Calculated properties

conversion of adsorbed CH3CH2C(C)O and adsorbed oxygen into adsorbed CH3CHC(C)O and adsorbed OH on Mo(321)
functional: RPBE//rev-vdW-DF2
remark: not checked against measurements
reaction energy for separately adsorbed reactants and products: 0.70 eV